First-principles data

crystal	space group	system	observed	theory	remark	result
Cu$_{3}$O$_{8}$P$_{2}$	R3, #146	$\mathrm{Si_{P}}$ (site 2 of 2), substituted fraction x = 1/4	-	HSEsol	not the ground state	calculated E$_{LUMO}$ − E$_{HOMO}$ 0.382 eV; total magnetic moment per cell 5 μB; largest atomic spin magnetic moment 0.770 μB
BiPd$_{12}$Y$_{3}$	P4/mmm, #123	neutral $\mathrm{Y_{i}}$, 32-atom cell, μ$_{i}$ = μ$_{i}$(pure element)	-	r²SCAN+SOC	-	formation enthalpy 4.06 eV
AuPt	Cmmm, #65	(100) surface, slab thickness = 6.9 Å	bulk Au0.5Pt0.5 (alloy): band gap = 0 eV (metallic, no gap)	HSEsol	-	calculated band gap 0.00 eV
CoCuInSc	F$\bar{4}$3m, #216	neutral $\mathrm{In_{Cu}}$, calculated in a cell of 32 atoms	-	BEEF-vdW	doubtful	electronic DOS in a window of about ±0.4 eV centered on the Fermi energy 0.717 states/eV per atom; spin polarization near the Fermi level -13.83 %; total magnetic moment per cell 3.914 μB; largest atomic spin magnetic moment 0.673 μB